Ni₂AuAgIn₄ (#10) by WC -> enthalpy of formation 0.00 eV per atom